DFT (PBEsol) run on MoRu in P-6m2, (11-20) facet, 6.8 Å film finished: density of states within about 0.2 eV of the Fermi level = 1.159 states/eV per atom
DFT (PBEsol) run on Ge₂Ti, (001) thin film, about 11 Å thick, with Si for the outermost Ti finished: density of states within about 0.2 eV of the Fermi level = 0.408 states/eV per atom
DFT (PBE) run on NiRu in R-3m finished: density of states within about 0.2 eV of the Fermi level = 1.296 states/eV per atom, mean Fermi velocity = 3.696 10⁵ m/s
RPBE run on Rh, (111) thin film, about 11 Å thick, with Au for the outermost Rh finished: density of states within about 0.2 eV of the Fermi level = 1.204 states/eV per atom
DFT (PBE) run on ordered Zr₀.₅Ti₀.₅Ge in Amm2, (010) facet, 3.9 Å film finished: density of states within about 0.2 eV of the Fermi level = 1.261 states/eV per atom
DFT-LDA run on β-MoNi₄, (001) facet, 5.3 Å film finished: density of states within about 0.2 eV of the Fermi level = 1.117 states/eV per atom
DFT (r2SCAN) run on Ni2Cu3 in C2/m, (001) surface, 4.0 Å film (remark: doubtful) finished: density of states within about 0.2 eV of the Fermi level = 0.930 states/eV per atom, spin polarisation near the Fermi level = -65.43 %
DFT (PBEsol) run on Pt2Mo-type Ni₂V in Immm finished: density of states within about 0.2 eV of the Fermi level = 0.808 states/eV per atom, mean Fermi velocity = 3.650 10⁵ m/s
DFT (PBE) run on Y2AlSi2 in Immm, (100) surface, 6.1 Å film (remark: doubtful) finished: density of states within about 0.2 eV of the Fermi level = 0.692 states/eV per atom
DFT (r2SCAN) run on Al₂Cu₃, (001) thin film, about 10 Å thick ({103} on the underlying tetragonal axes), with Sn for the outermost Al (remark: doubtful) finished: density of states within about 0.2 eV of the Fermi level = 0.285 states/eV per atom
WC run on FeSn2 in I4/mcm, (101) surface, 10.2 Å film (remark: not the ground state) finished: density of states within about 0.2 eV of the Fermi level = 0.704 states/eV per atom, spin polarisation near the Fermi level = -36.83 %, largest spin moment on one atom = 2.119 μB
DFT-LDA run on Cu₂IN₂Sc in P-6m2, (11-20) facet, 9.7 Å film finished: density of states within about 0.2 eV of the Fermi level = 0.613 states/eV per atom